compound; symmetry; method; formation energy from the elements [eV/atom]
La2O2(SO4); I-42m; DFT (PBE); -2.64
Rb2CuP; Cmcm; DFT (r2SCAN); -0.39
Cs2TlNbTe4; No. 122; r2SCAN+rVV10; -0.77
CsCl-type VMn; -; DFT (PBE); -0.27
Ba3WO6; P21/c; DFT (r2SCAN); -2.91
Lu3NiAl3Ge2; No. 189; DFT (r2SCAN); -0.78
Ga3O3(PO4); No. 160; DFT (PBE); -1.96
Be5B7; P-43m; DFT (PBE); -0.02
LaCoAsO; No. 129; DFT (r2SCAN); -1.98
S2O3F4; No. 1; r2SCAN+D4; -1.58
YBeC; No. 194; DFT (r2SCAN); -0.33
OsInGa2; No. 31; DFT (r2SCAN); -0.21
Ba2FeOsO6; No. 12; r2SCAN+U; -2.17
Tm2Au5; No. 12; DFT (PBE); -0.76
ThBC; C2/m; DFT (r2SCAN); -0.57
Rb2NbCl4F2; C2/m; r2SCAN+rVV10; -2.46